DFT results

Rb₃Ag₃MgBr₈ (R3̄m, rhombohedral); r²SCAN+rVV10; energy separation between the two highest valence bands 0.00 eV
(NH4)2MoO4 (C2/m); r²SCAN+rVV10; energy separation between the two highest valence bands 0.07 eV
AlAs₃O₉ (Cc, monoclinic); r²SCAN; energy separation between the two highest valence bands 0.01 eV
Zn₃O(SO₄)₂ (Cmcm, orthorhombic); r²SCAN; energy separation between the two highest valence bands 0.32 eV
TlPO₄·H₂O (P1̄, triclinic); r²SCAN; energy separation between the two highest valence bands 0.06 eV
Tl₂SrO₂ (R3̄m, rhombohedral); r²SCAN+rVV10; energy separation between the two highest valence bands 0.89 eV
MoO3 (P-1); r²SCAN; energy separation between the two highest valence bands 0.00 eV
CH₂N₄ (P1, triclinic); r²SCAN+rVV10; energy separation between the two highest valence bands 0.07 eV
AlVO₄ (P6₃mc, hexagonal); r²SCAN; energy separation between the two highest valence bands 0.00 eV
C₃H₅BrN₂O (P2₁/c, monoclinic); r²SCAN+rVV10; energy separation between the two highest valence bands 0.00 eV
triclinic Mg₂B₂O₅; r²SCAN; energy separation between the two highest valence bands 0.16 eV
Rb₂ZrIBr₅ (I4mm, tetragonal); r²SCAN+rVV10; energy separation between the two highest valence bands 0.00 eV
Ca₃Pb(CO₃)₄ (R32, rhombohedral); r²SCAN; energy separation between the two highest valence bands 0.20 eV
Cu₂S (Pnma, orthorhombic); r²SCAN; energy separation between the two highest valence bands 0.00 eV
Sr₂GaGeN (P2₁/m, monoclinic); r²SCAN; energy separation between the two highest valence bands 0.52 eV
AgGaO(SO₄) (C2/c, monoclinic); r²SCAN; energy separation between the two highest valence bands 0.07 eV
YScUO6 (P-31c); r²SCAN; energy separation between the two highest valence bands 0.21 eV
CsLiSnS2 (C2/m); r²SCAN+rVV10; energy separation between the two highest valence bands 0.71 eV
CaMg₃Br₈ (R3̄m, rhombohedral); r²SCAN+rVV10; energy separation between the two highest valence bands 0.11 eV
SrCd₂P₂ (P3̄m1, trigonal); r²SCAN; energy separation between the two highest valence bands 0.00 eV
Tl₃HoSc₂Se₆ (C2/m, monoclinic); r²SCAN+rVV10; energy separation between the two highest valence bands 0.97 eV
γ-P₃N₅ (Imm2, orthorhombic); r²SCAN; energy separation between the two highest valence bands 1.47 eV
CsOH·3H₂O (P2₁/c, monoclinic); r²SCAN+rVV10; energy separation between the two highest valence bands 0.00 eV
RbNaScF5 (C2/c); r²SCAN; energy separation between the two highest valence bands 0.00 eV